Computed values

Task: estimate the DFT-r2SCAN result for a substitutional nitrogen atom neighboring a substitutional bismuth atom in diamond cubic silicon (Fd-3m) (charge 0, C3v symmetry, local vibrational mode: the only one, 2-fold degenerate).
Answer: KE(defect N)/KE(mode) 0.78, largest single-atom fractional contribution to the mode kinetic energy among the 3 Si neighbors 1.84 Å away from the N of the defect 0.07, kinetic energy fraction of the mode localized on the 2nd largest contributor of the 3 Si neighbors at 1.84 Å from the defect N 0.07 and mode KE fraction on one Si at 1.84 Å from defect N (3rd highest of 3 values) 0.06

Q: What does DFT-r2SCAN give for a carbon-on-silicon antisite defect neighboring aluminum incorporated on the silicon sublattice in 4H-silicon carbide (P63mc) (4H polytype, charge -1, C1 symmetry, local vibrational mode: the 2nd highest of 3, in a phonon gap)?
A: The fractional contribution to the mode kinetic energy from one C neighbor 1.69 Å from the defect's C is 0.29, the fractional contribution to the mode kinetic energy from one C neighbor 1.68 Å from the defect's C is 0.25, the KE(defect C)/KE(mode) is 0.14 and the fractional contribution to the mode kinetic energy from one C neighbor 1.71 Å from the defect's C is 0.05.

Q: What does DFT-r2SCAN give for hafnium incorporated on the silicon sublattice neighboring carbon incorporated on the silicon sublattice in alpha-quartz silica (P3221) (charge 0, C1 symmetry, local vibrational mode: the 2nd highest of 5, in a phonon gap) (remark: the structure may be metastable in r2SCAN)?
A: The KE(defect C)/KE(mode) is 0.38, the fractional contribution of a nearby oxygen atom to the kinetic energy of the mode (greater of 2 such contributions) is 0.13, the fraction of the mode's kinetic energy on one O atom 1.40 Å from the defect C atom is 0.07, the mode kinetic energy fraction on the smaller contributor of 2 nearby O atoms is 0.06, the fraction of the mode's kinetic energy on one O atom 1.39 Å from the defect C atom is 0.04 and the angle between the c axis and the displacement of the defect C atom is 50 deg.

Q: What does DFT-r2SCAN give for Mg on Hf's site next to interstitial H in monoclinic HfO2 (P21/c) (charge -1, C1 symmetry, local vibrational mode: the 2nd highest of 3, a bend or wag of H across its bond to O)?
A: The KE(defect H)/KE(mode) is 0.97.

Q: What does DFT-r2SCAN give for a native nitrogen interstitial neighboring silicon incorporated on the gallium sublattice in wurtzite gallium nitride (charge 0, Cs symmetry, local vibrational mode: the 4th highest of 11, mainly a stretch of N-Si)?
A: The fraction of the mode's kinetic energy on one N atom 1.77 Å from the defect Si atom is 0.67 and the KE(defect Si)/KE(mode) is 0.20.